Calculations on a (100) film of Au8Ag3 (about 13 Å thick ({510} on the underlying cubic axes)) with HSE06 yield a theoretical band gap of 0.0 eV. Calculations on a PbCd2Se3(010) slab in C2/c, No. 15 (12.3 Å film) with HSE06 yield a theoretical minimum direct energy gap of 1.700 eV. Calculations on CrTeBr in P-1, No. 2 with HISS yield a magnetic moment per atom of 1.0 Bohr magnetons per atom. Calculations on a zinc dopant on an aluminum site in B1 AlN (1 in 16) with DSH (remark: doubtful) yield a net magnetic moment of the simulation cell (spin only) of 1 Bohr magnetons.